{"formula": "transition state in the aqueous cleavage of the Si-H bond of SiH2(SiH3)-H (a cluster model of silicon) by acid hydrolysis with H3O⁺", "case": "3 further explicit waters, etchant at 1 mol/L, direct path with no adduct; at this point: Si-O forms, Si-H breaks and 2 H transfers", "xc": "ωB97M-V/SMD//B3LYP-D4", "Wiberg bond order (WBO) of the silicon–hydrogen bond to the leaving group": 0.42, "partial charge on the central Si from IAO population analysis [e]": 0.59, "leaving-hydrogen IAO charge [e]": -0.20, "bond order (Wiberg) of the nascent Si–O bond": 0.33}